First-principles data

Formula; System; Theory; Remark; Energy relative to the preferred form with site symmetry 1 [eV]; Average bond length around B [Å]; Shortest distance from B to an atom in its first coordination shell [Å]; Longest bond distance from B to its first coordination shell [Å]; B off-centering distance [Å]
cubic In2O3 (space group Ia-3) in which B replaces 3.12% of the In atoms (9.5×10²⁰ cm⁻³); periodic array of neutral dopants, site beside 6 O, at the undoped r2SCAN lattice, third-lowest competing form, site symmetry 2; DFT-r2SCAN; not checked against measurements; 1.27; 2.460; 1.270; 3.211; 1.15